DFT results

## monoclinic AgAu₆Zn₂ [No. 12]
r²SCAN results
free-carrier plasma frequency: 7.73 eV
Fermi velocity vF (rms): 12.1 ×10⁵ m/s
bulk resistivity × electron mean free path: 10.3 ×10⁻¹⁶ Ω m²
minimum unscreened plasma frequency: 6.94 eV
largest principal value of ωp: 8.18 eV
ρ × λ (best axis): 9.28 ×10⁻¹⁶ Ω m²

## monoclinic AlNbO₄ [No. 12]
HSE results
computed band gap Eg: 4.52 eV

## hexagonal Y₃Pd₂AgIn₃ [No. 189]
r²SCAN results
bulk modulus: 89 GPa

## tetragonal K₂SrPa₂O₇ [No. 139]
HSE results
computed lowest direct bandgap: 5.17 eV
computed band gap including spin-orbit coupling: 4.65 eV
computed SOC-corrected minimum direct gap: 4.70 eV

## orthorhombic Y₂ScPtAu₂In₃ [No. 38]
r²SCAN results
unscreened intraband plasma energy: 3.60 eV
minimum unscreened ħω_p over polarizations: 2.38 eV
energy of the lowest plasmon mode: 12.68 eV
solar absorptance of an opaque sample: 46 %
luminous transmittance of a 10 nm thick film: 23 %
width of the hyperbolic frequency range: 0.24 eV

## rhombohedral Mn₂Te₂Se [No. 166]
r2SCAN+rVV10 results
normalized volume derivative of the magnetic moment, (V/M)(dM/dV): 0.17
modulus of hydrostatic compression: 31.2 GPa

## monoclinic NaCrPuO₆ [No. 15]
r2SCAN+U results
Bader partial charge averaged over Na sites: 0.91 e
Bader partial charge averaged over Cr sites: 2.18 e
Bader partial charge averaged over Pu sites: 2.54 e
Bader partial charge averaged over O sites: -0.94 e

## tetragonal SrCa₂ [No. 129]
r²SCAN results
free-carrier plasma frequency: 3.46 eV
Fermi velocity vF (rms): 4.36 ×10⁵ m/s
bulk resistivity × electron mean free path: 19.9 ×10⁻¹⁶ Ω m²
minimum unscreened plasma frequency: 3.29 eV
largest principal value of ωp: 3.55 eV
ρ × λ (best axis): 19.2 ×10⁻¹⁶ Ω m²